According to BEEF-vdW, CdSnTe2 [R-3m] (on the lattice of PbSnTe2) has a density of states within about 0.2 eV of the Fermi level of 0.187 states/eV per atom.
According to r²SCAN, TaW2MoN4 [Pmm2] has a density of states within about 0.2 eV of the Fermi level of 0.417 states/eV per atom.
According to PET-OMat-S (machine-learned potential), HfPtNiCu [F-43m] has a volume of 14.9 Å³ per atom.
According to TM, InZn [Fd-3m] has a volume of 20.1 Å³ per atom.
At the r²SCAN level, Sr3AsCl3 [Pm-3m] shows a hole mass (harmonic mean over directions) of 0.426 m_e.
According to mBEEF, Ti3N [R-3c] has a theoretical band gap of 0.00 eV.
According to HSE, Ce3GaN [Pm-3m] has a density of states within about 0.2 eV of the Fermi level of 0.348 states/eV per atom, a spin polarisation near the Fermi level of -0.77 % and a largest spin moment on one atom of 0.954 μB.
At the HSE level, KPt2As2 [I4/mmm] shows a formation energy of -0.50 eV per atom.